First-principles data

When Y2Rh3Au in R-3m is calculated with optB86b-vdW, the density of states within about 0.4 eV of the Fermi energy is 0.803 states/eV per atom.